Simulation summary

Calculations on NiCoSi2 [Pmc2_1] (under biaxial strain of +1% in the (001) plane) with PET-OMat-S (machine-learned potential) yield an energy relative to the unstrained cell of 1.884 meV/atom and a mean in-plane stress, positive in tension of 2.443 GPa. With MACE-MPA-0 (machine-learned potential), we obtain for Ag6GeSO8 [I4_1/amd] (shear strain of +4.5% between the [100] and [001] directions) an energy relative to the unstrained cell of 2.233 meV/atom and a shear stress of 1.072 GPa.